Simulation summary

compound; case; theory; remark; Si 2p CLS, final-state part (ref. mean line inside defect-free 4H-SiC) [eV]
SiO2 on 4H-SiC(11-20); "Si atom (bonded to 3 O at 1.61 to 1.72 Å and 1 C at 1.79 Å; 3.0 Å from the defect's centre; 0.4 Å into the amorphous SiO2 from the interface) at Si on C's site (charge +2; 2.6 Å into the 4H-SiC from the interface) in a stack"; PBEsol ΔSCF on HSE06 geometries; "atoms' shifts narrowly missed their lab check; one small model of the interface; includes a wider rearrangement of the stack; atoms move off their sites; the frozen core made Si's shifts 12% too large in test molecules; includes this model's interface dipole"; 0.52